Computed values

Compound	Space group	Case	Theory	Remark	Result
Si(100)-(2×1), with one H on each dimer atom	-	etch step (*Si)2SiF2 + HF(g) → (*Si)SiF3 + *SiH (HF breaking the Si-Si back bond; once the site has reacted with 1 HF), 1.18 nm² cell	HSE06-D3(BJ)//r²SCAN+rVV10	not checked against measurements	binding energy of the reactant on the surface before reaction (negative if bound) -0.25 eV; ΔE$_{rxn}$ (separated reactants → product) -1.06 eV
TS of the ligand exchange HfCl$_4$(g) + SiH(CH$_3$)$_3$(g) → HfHCl$_3$(g) + SiCl(CH$_3$)$_3$(g)	-	on the singlet surface	ωB97X-D3(BJ)	-	magnitude of the imaginary vibrational frequency 116 1/cm; d(Hf–Si) of the additional bond between the reactants 3.14 Å; MBO of the extra Hf–Si bond between the two reactants 0.20; net charge of the first reactant fragment from Hirshfeld population analysis -0.09 e
NiAl	Pm$\bar{3}$m	free-standing 1.21 nm thick (110) film, 6 layers of atoms, upper face decorated with ordered chlorine adatoms at an areal density of 8.6 nm⁻²	PBEsol on rescaled r²SCAN geometries	this method missed its lab check on elements' work functions	(Φ$_{top}$ + Φ$_{bottom}$)/2 4.72 eV
NP-LaPdSn	-	crystal structure from r2SCAN, cell edges b, a, c in order of increasing length	DFT (PBEsol)	-	ballistic conductance per unit area across the (111) plane 0.399 ×10¹⁵ S/m²
acetic acid adsorbed on β-Si3N4(0001) with 6.0 F and 6.0 NH per nm²	-	coverage 0.67 per nm², intact	RPA+rSE@PBEsol//r²SCAN+rVV10	not checked against measurements	adsorption energy E$_{ads}$ (negative = exothermic) -0.63 eV
ion-pair production in the gas phase (e + Al(SiH$_3$)Cl → AlCl⁺ + SiH$_3$⁻ + e)	-	-	r²SCAN-D4//ωB97X-D3(BJ)	not checked against measurements	reaction threshold energy from thermochemistry at 0 K 8.90 eV
bare TiN(100)	-	O atom (bonded to C, and to Ti of the surface; O-C 1.22 Å, O-surface Ti 2.14 Å; one of 2 alike) of intact adsorbed tricarbonyl(2,3-dimethylbutadiene)ruthenium, coverage 0.86 per nm²	r²SCAN+rVV10	-	height above the topmost non-hydrogen atom of the adsorbate-free surface 2.1 Å
amorphous-phase Ga$_2$O$_3$	-	O atom (bonded to 3 Ga; 2.37 Å from the defect) at an O vacancy holding two H (charge 0; as two H on metals; the missing O was bonded to 4 Ga; nearest metals Ga at 1.8 Å, Ga at 2.1 Å, Ga at 2.2 Å, Ga at 2.3 Å and Ga at 3.2 Å)	r2SCAN meta-GGA	not checked against measurements; a learned potential made the glass; with the core hole its sign may differ	initial-state oxygen 1s core-electron binding energy minus its mean value in the film without defects -0.10 eV; ΔE$_B$(O 1s, initial state) with respect to the same site in the defect-free cell -0.37 eV
HfZrO4	Pc	vacancy of O next to a vacancy of O, polar orthorhombic phase, Hf and Zr in alternate (001) planes, charge +1, spin 1/2, on the O site with 1 Hf and 2 Zr at a mean 2.11 Å and the O site with 2 Hf and 2 Zr at a mean 2.19 Å, about C1 symmetry, nucleus: O with 2 Zr at 2.06 to 2.13 Å and 1 Hf at 2.15 Å, 2.13 Å from the atom with the most spin	DD-PBE0 on HSE06 geometries	-	Fermi contact hyperfine coupling a$_{iso}$ of ¹⁷O -7.31 MHz; oxygen-17 anisotropic hyperfine constant b, defined by A∥ = a + 2b -2.86 MHz; ¹⁷O C$_Q$ 0.86 MHz; spin density integrated over the atom's Voronoi cell 0.042 electrons
cleavage of the Si–N bond by aqueous OH⁻ in the Si(CH$_2$SiH$_3$)(OH)$_2$-NHSiH$_3$ cluster model of SiCN	-	3 additional explicit water molecules, 1 M etchant, associative mechanism	r²SCAN-D4/SMD//B3LYP-D4	this method missed its lab check; the change with temperature is unreliable; ωB97M-V's Si-N barriers are far below those from measured etch rates	lg(k/s⁻¹) per bond from Eyring theory at 80 °C and c(etchant) = 1 mol/L 2.6
Mg-Sn co-doped wurtzite AlN with 16.7% Mg and 16.7% Sn on the cation sites	-	stress-free, Al$_{32}$Mg$_8$Sn$_8$N$_{48}$ SQS supercell, one configuration, monodomain	r²SCAN+rVV10	this method missed its lab check	d33 6.9 pm/V; d31 -2.9 pm/V; d15 -3.9 pm/V; effective thin-film piezoelectric constant d33,f, clamped in plane, along c 5.02 pm/V
gas-phase reaction AlMe2(nBu) → AlMe2 + nBu	-	-	ωB97M-V//PBE0-D3(BJ)	not checked against measurements	bond dissociation enthalpy (BDE) at 298 K 340.2 kJ mol⁻¹; Gibbs free energy of reaction at 298 K and 1 bar 282 kJ mol⁻¹; Gibbs free energy of reaction at 500 K and 1 bar 242 kJ mol⁻¹; Gibbs free energy of reaction at 700 K and 1 bar 203 kJ mol⁻¹
tetragonal P42/nmc Hf$_{0.5}$Zr$_{0.5}$O$_2$ with Gd substituting 6.25% of the cation sites and charge-compensating vacancies on 1.56% of the O sites	-	+3% biaxial strain relative to the polar phase's (111) plane, lowest-energy orientation for this phase, one Hf$_{15}$Zr$_{15}$Gd$_2$O$_{63}$ SQS cell	DFT-LDA	the same calculation in r2SCAN+rVV10 missed its lab check; the tetragonal cell is distorted, and is tetragonal only on average	relative energy with respect to the ferroelectric Pca2_1 film -14.0 meV per formula unit
BaSn$_3$	P6$_3$/mmc	crystal structure from r2SCAN	r2SCAN meta-GGA	-	a-axis ρ₀λ figure of merit in the constant-mean-free-path approximation 50.2 ×10⁻¹⁶ Ω m²; (ρ₀λ)_c, constant mean free path 8.49 ×10⁻¹⁶ Ω m²; ρλ (constant λ, from direction-averaged σ) 19.0 ×10⁻¹⁶ Ω m²
4H-SiC	P63mc	O on C's site, on the 2b site with 4 Si neighbours at a mean 1.88 Å	DD-RSH-CAM	a further charge may be stable	highest stable charge q 2 e; lowest thermodynamically stable charge state 0.00 e
RhZn	Pm-3m	(110) top surface, current along [001], single crystal with fully diffuse surfaces	r²SCAN + a Boltzmann size-effect model	not checked against measurements; its bulk resistivity comes from a calculation that missed its lab check	ρ$_{film}$ (5 nm, 295 K) 11.2 uOhm cm; ρ$_{film}$ (10 nm, 295 K) 8.15 uOhm cm; ρ$_{film}$ (20 nm, 295 K) 6.39 uOhm cm
substitutional F on the O site at the 180° (11$\bar{2}$0) domain wall of LiNbO$_3$ (R3c)	-	Y domain wall, defect in charge state +1 at fractional (0.625, 0.875, 0.25) of the non-polar rhombohedral parent cell, 82 Å² of wall area per defect	r²SCAN+rVV10	not checked against measurements; uncorrected for its images' field, which can attract the wall	migration barrier for the domain-wall step through the defect, easier direction 0.115 eV; E$_b$ (wall step through the defect, harder direction) 0.262 eV; highest overall energy barrier for domain-wall motion past the defect in the easier direction 0.430 eV; overall activation energy for the domain wall to cross the defect, harder direction 0.449 eV
the gas-phase ion-pair formation e⁻ + RuO2F2 → RuOF2⁺ + O⁻ + e⁻	-	-	PBE0-D3(BJ)//ωB97X-D3(BJ)	not checked against measurements; a ground state's spin is unsure	reaction threshold energy from thermochemistry at 0 K 12.62 eV
180° DW on (11$\bar{2}$0) in wurtzite-type Al$_{0.833}$Lu$_{0.167}$N	-	armchair 180° wall, one random site decoration, 240 sites	HSE06 on r²SCAN+rVV10 geometries	not checked against measurements	domain wall energy 256 mJ/m²
a-In–Ga–Zn–O with cation ratio In:Ga:Zn = 5:1:6	-	O atom (bonded to 4 Zn; 2.89 Å from the defect) at interstitial H (charge -1; as H on metal; nearest metals Zn at 1.7 Å, In at 2.0 Å, In at 2.8 Å, In at 3.0 Å and Zn at 3.1 Å)	r2SCAN meta-GGA	such values missed their lab check; a learned potential made the glass; usually not the lowest form at this charge; the sign means little, as η is near 1	C_Q(¹⁷O) -0.64 MHz; electric field gradient asymmetry parameter 0.95
Cu$_2$O(100) with 5.6 bridging OH/nm² (model of native copper oxide)	-	reaction C6H6N* + H* → aniline at a full inhibitor layer of aniline (bound by aniline + OH* → C6H6N* + H2O; 4.2 per nm²), simulation cell cross-section 1.43 nm²	optB88-vdW//r²SCAN+rVV10	r2SCAN+rVV10 missed its lab check on layers' densities and losses	reaction energy before product desorption 1.32 eV; reaction energy after desorption of the gaseous product 3.17 eV; desorption energy E$_{des}$ of the gas-phase product 1.85 eV
monoclinic (P21/c) HfO2 with Y on 12.5% of the cation sites and compensating vacancies on 3.12% of the O sites, with the dopants filling adjacent cation planes in turn, normal to the polar phase's a axis	-	supercell of Hf$_{28}$Y$_4$O$_{62}$, σ$_{ij}$ = 0 for all components	HSE06 on r²SCAN+rVV10 geometries	not checked against measurements	offset of the highest occupied level from that of the polar Pca2_1 phase, aligned at the anions -0.05 eV; CBO with respect to the polar Pca21 phase, aligned at the anions -0.36 eV
zinc-blende ZnS(110), with one H2S for each top Zn, a third of them split into SH and H	-	C atom (in C6H18HfN3; bonded to 3 H and N; one of 6 alike) of the adsorbed product of the step S-H* + Hf(NMe2)4 → S-Hf(NMe2)3* + HNMe2, surface coverage 0.82 nm⁻²	HSE06 ΔSCF on r²SCAN+rVV10 geometries	its lab check passed, but had no case like this; the surface is metastable, as it has a lower form; the product may have lower forms	C 1s binding energy (referenced to the vacuum level of the adsorbate-free surface, calibrated to one measured line) 290.23 eV
C$_2$H$_3$O$_2$⁻ binding to [Co(H$_2$O)$_6$]³⁺ in water (giving [Co(C$_2$H$_3$O$_2$)(H$_2$O)$_5$]²⁺ + H$_2$O)	-	ligand, in any protonation state: acetate	PBE0-D3(BJ)/SMD//B3LYP-D4 with 12 explicit outer waters	the same calculation in ωB97M-V/SMD missed its lab check; the method's mean absolute error on like measurements is 2.2 log units	log K for binding at 25 °C 5.3
(213) twin boundary in WSi$_2$ with the C11b structure	-	-	r²SCAN + Landauer transport	this method missed its lab check on pure metals' clean boundaries; sensitive to the cell, as the crystal has few channels	resistance-area product 16.8 fΩ m²; 1 − T̄ (T̄ = mean electron transmission probability) 71.4 %; Landauer conductance divided by cross-sectional area 0.04257 ×10¹⁵ S/m²
W(CO)$_6$ on the bare (101) surface of anatase TiO$_2$	-	adsorbed without dissociation, 0.86/nm²	ωB97M-V//r²SCAN+rVV10	not checked against measurements	adsorption energy E$_{ads}$ (negative = exothermic) -0.93 eV
YSi	Cmcm	Y on Si's site paired with one Si vacancy	RPBE	not checked against measurements	E$_b$ for Si vacancy and Y on Si's site (positive = bound) 1.48 eV
wet-etch step in which aqueous OH⁻ breaks the SiH$_2$-Si bond on a Si(100)-like edge of the H-capped Si10 cage	-	3 additional explicit water molecules, 1 M etchant, associative mechanism	ωB97M-V/SMD//B3LYP-D4	this method missed its lab check	relative electronic energy of the product complex (separated reactants set to zero) -105.2 kJ mol⁻¹
Si$_2$N$_2$O	Cmc2$_1$	pair made of a C atom occupying a N lattice site and a N vacancy, charge +3, spin 1/2, about C1 symmetry, nucleus: Si with 1 O at 1.56 Å, 1 N at 1.64 Å and 1 C at 1.75 Å, 1.75 Å from the atom with the most spin	PBEsol on HSE06 geometries	-	spin density integrated over the atom's Voronoi cell 0.018 electrons
one Rh atom on free-standing pristine monolayer h-BN	-	-	HSE06+rVV10 on r²SCAN+rVV10 geometries	the same calculation in r2SCAN+rVV10 missed its lab check	binding energy at the most stable site, relative to the free atom (positive = bound) 0.95 eV; saddle-point energy for permeation relative to the free atom 5.41 eV
La/Al co-doped CaTiO$_3$ perovskite (3 La replacing Ca and 3 Al replacing Ti per 8 f.u.)	-	one quasi-random realization, no residual stress	DFT (PBEsol)	not checked against measurements; the perovskite cell's tilts and polarity may come from its cation order	E − 0.625 E(perovskite CaTiO$_3$) − 0.375 E(perovskite LaAlO$_3$) 51.9 meV per formula unit
the gas-phase oxidative addition WCp2 + CH3OH → WH(CH3O)Cp2	-	-	ωB97X-D3(BJ)	-	W Hirshfeld charge (product) 0.33 e